Calculated properties

## Rh2FeSb (#139)
SevenNet-l3i5 (machine-learned potential) results
lowest zone-center optical phonon frequency (negative if imaginary): 52.21 cm⁻¹